{"compound": "Cu2Zr3Hf", "space_group": "P2/m", "system": "+3% [001]/[010] shear strain", "method": "r2SCAN", "average DOS within approximately ±0.4 eV of the Fermi level [states/eV per atom]": 0.615}
{"compound": "SnNi2Sc2S", "space_group": "R3m", "method": "LDA", "remark": "doubtful", "average DOS within approximately ±0.2 eV of the Fermi level [states/eV per atom]": 0.127}